DFT-r2SCAN predicts that Pca2₁ Hf₀.₅Zr₀.₅O₂ with 3.12% Ca on cation sites, compensated by vacancies on 1.56% of O sites (coherent with the (111) plane of the polar phase at -3% biaxial strain, in its own most stable orientation, one SQS supercell (Zr₁₆Hf₁₅CaO₆₃)) (remark: not checked against measurements) has a pseudocubic short-axis length of 5.023 angstrom, an intermediate pseudo-cubic cell parameter of 5.047 angstrom and a largest pseudocubic lattice parameter of 5.200 angstrom. transition-state theory on ωB97M-V//r2SCAN+rVV10 gives W(CO)6 adsorbed on amorphous Si3N4 with 4.3 NH2 and 4.3 NH per nm² (1.16 nm² cell) (remark: not checked against measurements; one patch of a glass that a learned potential made; the slab has a lower form) an Arrhenius E_des for intact molecular desorption at 250 °C of 0.52 eV, a log10(k_des/s⁻¹) for molecular desorption at 150 °C of 10.6, a log10(k_des/s⁻¹) for molecular desorption at 250 °C of 11.9 and a log10(k_des/s⁻¹) for molecular desorption at 350 °C of 12.6. RPBE ΔSCF on r2SCAN+rVV10 geometries gives a C atom (bonded to 2 H, N and C) of intact adsorbed BuNH2 on bare Mo(110) (coverage 0.89 per nm²) (remark: not checked against measurements) a core-level C 1s binding-energy shift (relative to C bonded to 2 H, N and C in gaseous BuNH2, after adding the adsorbate-free surface's work function) of -0.72 eV. ωB97M-V/SMD//B3LYP-D4 with no outer waters gives [In(C₂H₄NO₂)₂(H₂O)₂]⁺ dissolved in water (octahedral, singlet, ligand bound by 2 amine N and 2 carboxyl O; ligand, in any protonation state: glycinate) a WBI of the In–O bond to the ligand's carboxyl group of 0.37, a WBI of the In–N bond to the ligand's amino group of 0.38 and a Wiberg bond order between In and coordinated water of 0.28. DFT-PBEsol predicts that Pca2₁ ZrO₂ with 3.12% Sr on cation sites, compensated by vacancies on 1.56% of O sites (uniform cation-plane-crossing switching path through Pbcm (oxygen crosses), (111) film, ε_biax = -3%, one quasirandom Zr₃₁SrO₆₃ cell) (remark: not checked against measurements) has a polarization reversal barrier of 105.9 meV per formula unit, an end-point energy difference of the switching path (final minus initial) at fixed dopant arrangement of -2.3 meV per formula unit and a c-axis spontaneous polarization, half the polarization change on switching of 62.3 μC/cm². DD-PBE0 on HSE06 geometries predicts that a cobalt dopant on a silicon site in 4H-silicon carbide (4H polytype, charge -2, spin 3/2, on the hexagonal site of Si, about C3v symmetry, nucleus: Si with 4 C at 1.82 to 1.91 Å, 3.07 Å from the atom with the most spin, mean of 3 alike) has a spin density integrated over the atom's Voronoi cell of 0.013 electrons. ωB97M(2)//PBE0-D3(BJ) gives the gas-phase reaction PtCp2 + H2O → PtCp(OH) + CpH (remark: not checked against measurements; the saddle lies below the separated products; the barrier from the reactants' complex may be much higher) an apparent enthalpy barrier of the single step at 298 K, relative to infinitely separated reactants of 60.2 kJ mol⁻¹. HSE06-D3(BJ)//r2SCAN+rVV10 predicts that the etch step (*O)2SiF2 + HCl(g) → (*O)SiClF2 + *OH (HCl breaking the Si-O back bond; once the site has reacted with 1 HF) on amorphous SiO₂ surface bearing 4.1 OH per square nanometre (initial bond lengths at one Si site: Si–F 1.57 and 1.58 Å, Si–O 1.59 and 1.61 Å, cell area 1.45 nm²) (remark: r2SCAN+rVV10 missed its lab check on barriers; one patch of a glass that a learned potential made; one site of one small amorphous model; the surface is metastable, as it has a lower form) has an Ea from the adsorbed state of 1.44 eV, a transition-state energy relative to the separated reactants of 0.98 eV and an activation energy of the reverse reaction of 1.02 eV. ωB97M(2)//PBE0-D3(BJ) gives the gas-phase reaction GaH2(nPr) → GaH2 + nPr (remark: not checked against measurements) a reaction enthalpy for bond cleavage at 298 K of 305.5 kJ mol⁻¹. r2SCAN-D4//ωB97X-D3(BJ) gives the gas-phase dissociative ionization e⁻ + Se(OH)(OMe) → Se(OH)⁺ + OCH3 + 2 e⁻ (remark: not checked against measurements) a thermodynamic energy threshold E_thr at 0 K of 11.34 eV. CCSD(T)//ωB97X-D3(BJ) gives the gas-phase dissociative ionization e⁻ + WCp → W⁺ + Cp + 2 e⁻ (remark: not checked against measurements; a large triples correction; a ground state's spin is unsure; a structure keeps a stray imaginary mode) a thermodynamic energy threshold E_thr at 0 K of 11.07 eV. ωB97M-V/C-PCM//B3LYP-D4 gives the aqueous cleavage of the Si-N bond of Si(OH)2-NH in the ring Si(OH)2NH(SiH2NH)3 (a cluster model of silicon nitride) by water (model with 3 extra explicit waters, reacting associatively in pure water) (remark: this method missed its lab check; the change with temperature is unreliable; a lower path may exist; ωB97M-V's Si-N barriers are far below those from measured etch rates) a log10 of the per-bond transition state theory rate in s⁻¹ at 80 °C in pure H2O of -2.2 and a log10 of the per-bond transition state theory rate in s⁻¹ at 160 °C in pure H2O of -1.5. scalar-relativistic MP2 gives a pair of neutral Zn and Ga atoms in vacuum (lowest electronic state found, relative to the separated-atom limit) (remark: not checked against measurements) an interatomic potential at 0.7 Å of 470.6 eV, an interatomic potential at 0.8 Å of 282.6 eV, an interatomic potential at 1 Å of 101.1 eV, an interatomic potential at 1.1 Å of 61.56 eV, an interatomic potential at 1.2 Å of 38.58 eV and an interatomic potential at 1.3 Å of 24.75 eV. LC-ωPBE-D3(BJ)/SMD//B3LYP-D4 predicts that the aqueous cleavage of the Si-O bond of Si(CH3)2(OH)-OSi(OH)3 (a cluster model of a low-k organosilicate) by F⁻ (3 further explicit waters, etchant at 1 mol/L, direct path with no adduct) (remark: this method missed its lab check; the change with temperature is unreliable; a lower path may exist) has a log₁₀(k_TST/s⁻¹) per bond (80 °C, [etchant] = 1 M) of -5.9. transition-state theory on optB88-vdW//r2SCAN+rVV10 predicts that the reaction [C6H13S]* + Hf(NMe2)4 → NMe2* + [C6H13S]Hf(NMe2)3 (Hf(NMe2)4 = tetrakis(dimethylamido)hafnium) at a full inhibitor layer of hexanethiol (bound by HexSH → C6H13S* + ½ H2; 6.1 per nm²) on clean (111) surface of copper (cell footprint 1.48 nm², gas pressure set to 10 Pa) (remark: not checked against measurements; a surface atom is drawn up, over an unknown barrier; an inhibitor lifts off the surface, over an unknown barrier; from a constrained structure, not a true saddle; the final products' energy is unknown; with estimated vibrations) has a log10 of the site-normalised net rate (s⁻¹) at 150 °C, parallel reactions not considered of -37.5, a log10 of the site-normalised net rate (s⁻¹) at 250 °C, parallel reactions not considered of -31.4 and a log10 of the site-normalised net rate (s⁻¹) at 350 °C, parallel reactions not considered of -27.2. PBEsol ΔSCF on r2SCAN+rVV10 geometries gives a surface Hf atom (bonded to 6 O, and to N of the adsorbate; 1.4 Å below the adsorbate-free surface's top heavy atom; one of 2 alike) beside intact adsorbed N2H4 on bare monoclinic HfO2(-111) (coverage 0.76 per nm²) (remark: its lab check passed, but had no case like this; its calibration, in a metal, may not carry over; less sure for a transition metal in a compound) a Hf 4f7/2 core-level binding energy (CLBE, from the surface's pre-adsorption vacuum level, aligned to one measured peak) of 21.31 eV. HSE06 on r2SCAN geometries predicts that a Zn atom (bonded to 4 O; 3.31 Å from the defect) at an O vacancy holding two H (charge 0; as two H on metals; the missing O was bonded to 1 Ga and 2 Zn; nearest metals Zn at 1.8 Å, Zn at 1.9 Å, Ga at 2.4 Å, Zn at 3.3 Å and Ga at 3.3 Å) in amorphous In-Ga-Zn oxide (In:Ga:Zn = 1:1:4) (remark: such values missed their lab check; a learned potential made the glass) has a QCC C_Q for Zn-67 of 16.8 MHz. DFT-r2SCAN predicts that a freestanding 0.76-nm-thick (110)-oriented thin film of nickel disilicide (space group Fm-3m) (4 atomic layers thick, [1-10] transport direction, T = 300 K) (remark: not checked against measurements) has a ballistic conductance per unit width of 4.35 G₀/nm, a ballistic conductance per unit area of 0.443 ×10¹⁵ S/m², a ballistic conductance per unit area normalised by its bulk value of 0.803 and a σ/σ_bulk in the constant relaxation time approximation with τ = τ_bulk of 0.864. RPBE on r2SCAN geometries gives tin diffusion by exchange with a vacancy in cobalt disilicide (space group Fm-3m) (replacing silicon, with a silicon-site vacancy as its partner) (remark: not checked against measurements; a structure wasn't relaxed in its final electronic state; the host rearranges differently round the pair and the lone vacancy) an impurity–vacancy binding energy (positive if attractive) of 0.22 eV. DFT-r2SCAN predicts that an O atom (bonded to 4 Zn; to 1 In and 3 Zn without the defect; 3.79 Å from the defect) at an O vacancy (charge 0; the missing O was bonded to 3 In and 2 Zn; nearest metals In at 1.5 Å, Zn at 2.2 Å, Zn at 2.3 Å, In at 2.6 Å and In at 2.6 Å) in amorphous In-Zn-O with In:Zn = 1:5 (remark: such values missed their lab check; a learned potential made the glass) has a ¹⁷O C_Q of 1.82 MHz and a quadrupolar asymmetry of 0.72. DFT-r2SCAN gives N_O in a-InGaZnO₄ (cooling rate 3 K/ps) (O site, first coordination shell in the undefected structure: 2 Ga (1.84, 1.86 Å) + 1 In (2.20 Å)) (remark: a learned potential made the glass; not checked against measurements, and a related check on crystals missed; the RPA puts such levels lower in energy; one site in one model; includes a lasting rearrangement of the glass) a (+/-) transition level below the conduction band of 1.07 eV. r2SCAN on r2SCAN+rVV10 geometries gives a surface Ti atom (bonded to 6 N; 3.5 Å below the surface's top heavy atom; one of 12 alike) of (111)-oriented TiN with one NH on every N site of the next growth layer (remark: an idealized termination) a ground-state Bader charge of Ti of 1.80 e and a q_Bader(Ti) with the core hole (hole charge included) of 1.42 e. ωB97M-V//ωB97X-D3(BJ) predicts that the gas-phase dissociation MnMe⁺ → Mn⁺ + CH3 (remark: not checked against measurements) has a 0 K dissociation energy of 2.16 eV. RPBE//r2SCAN+rVV10 predicts that the reaction Te (adatom) + Si (top layer) → Te (top layer) + Si (adatom) (an adatom's exchange into the top layer) on clean Si(001)-(2×1) under −3.0% biaxial strain (surface cell area 2.22 nm²) (remark: not checked against measurements) has an activation energy of 1.66 eV and an activation energy of the reverse reaction of 0.69 eV. LAK on r2SCAN geometries gives an O atom (bonded to 4 In; 2.87 Å from the defect) at interstitial H (charge +1; as a hydroxyl; nearest metals In at 2.6 Å, In at 2.6 Å, In at 2.8 Å, In at 2.8 Å and In at 3.5 Å) in In₂O₃ in the amorphous state (remark: such values missed their lab check; a learned potential made the glass) a ¹⁷O C_Q of -1.81 MHz. LAK predicts that Y₃WB₇ (space group Cmcm) (at the r2SCAN equilibrium geometry, lattice constants ordered a < c < b) has a specific Sharvin conductance, (111) plane of 0.120 ×10¹⁵ S/m². DFT-r2SCAN predicts that an O atom (bonded to 1 In and 3 Zn at 1.90 to 2.16 Å) in amorphous In-Ga-Zn oxide (In:Ga:Zn = 2:1:3) (defect-free, quenched sample 2) (remark: such values missed their lab check; a learned potential made the glass) has a ¹⁷O C_Q of 3.35 MHz and a quadrupolar asymmetry of 0.75. ωB97M-V/SMD//B3LYP-D4 predicts that the aqueous cleavage of the Si-O bond of Si(CH2Cl)(OH)2-OSiH3 (a cluster model of a low-k film or a silane's monolayer) by H3PO4 (3 added explicit waters, c(etchant) = 1 mol/L, along the associative path) (remark: this method missed its lab check) has a ΔG of the reactant complex vs. separated reactants (25 °C) of 20.5 kJ mol⁻¹, a relative Gibbs energy of TS1 (Si-O formation, 25 °C, separated reactants taken as zero) of 56.9 kJ mol⁻¹, a relative Gibbs energy of the intermediate adduct (25 °C, separated reactants taken as zero) of 53.0 kJ mol⁻¹, a ΔG‡ of the second TS (Si–O scission with H transfer, 25 °C) measured from the separated reactants of 82.0 kJ mol⁻¹ and a free energy of the product complex with respect to the isolated reactants at 25 °C of 28.2 kJ mol⁻¹. CCSD(T) with measured sublimation enthalpies predicts that the reaction Ir(acac)(CO)2(g) + 27/2 H2O2(g) → Ir(s) + 7 CO2(g) + 17 H2O(g) (acac: acetylacetonate) has a ΔrH(298 K) of -45.19 eV. HISS predicts that near-interface trivalent silicon (two N back bonds, one O back bond), Si₄O₅N₂ on Si(001) (depth 4.1 Å in a-Si₄O₅N₂ from interface 1, Fermi level at the Si valence-band maximum, referenced to H₂ molecules) (remark: one site in one model; not checked against measurements) has a defect formation energy with the hydrogen-passivated site as the starting structure, charge +1 of 0.71 eV, a defect formation energy with the hydrogen-passivated site as the starting structure, charge 0 of 0.77 eV and a defect formation energy with the hydrogen-passivated site as the starting structure, charge -1 of 2.44 eV. r2SCAN on PBEsol geometries gives random substitution of iridium by aluminum in Al₃Ir (space group P6₃/mmc) (concentration 25% on the iridium sublattice, 6.2 per 100 sites overall) (remark: the perfect host distorts too; the lattice partly rebuilt itself on relaxing; a cell changed shape, which a film might not allow) a rough proportion of the projected density of states (PDOS) at the Fermi energy due to aluminum of 46 % and a rough proportion of the projected density of states (PDOS) at the Fermi energy due to iridium of 54 %. PBEsol + dilute-defect thermodynamics predicts that a native silicon interstitial in zirconium monosilicide (space group Cmcm) (lowest-energy non-dumbbell interstitial found, in an open site) (remark: not checked against measurements) has an effective formation energy at 300 °C in the stoichiometric crystal of 4.43 eV, an Arrhenius formation energy at 300 °C in Si-rich material (0.2 at.% excess Si) of 2.95 eV and an Arrhenius formation energy at 300 °C in Zr-rich material (0.2 at.% excess Zr) of 6.87 eV.